DFT results

* O vacancy occupied by a single H atom in amorphous In-Ga-Mg-O (In:Ga:Mg = 1:1:1): HSE06 (remark: a learned potential made the glass; not checked against measurements) σ over sites of the H insertion energy per atom, from H₂ gas into the vacancy, empty charge state 0, filled charge state +1, EF = CBM 0.45 eV, σ over sites of the H insertion energy per atom, from H₂ gas into the vacancy, empty charge state +2, filled charge state +1, EF = CBM 0.47 eV